| Crystal | Space group | Case | Method | Remark | Result |
|---|---|---|---|---|---|
| B1 CdTe | - | ε_[001] = -0.8%, uniaxial | SCAN | - | density of states within about 0.2 eV of the Fermi level 0.432 states/eV per atom; mean Fermi velocity 5.365 10⁵ m/s |
| KMoOsO₆ | P3̄1m | - | HSE06 | doubtful: a missing or small moment may come from starting with too little spin, or none | net magnetic moment 0.00 μB per atom |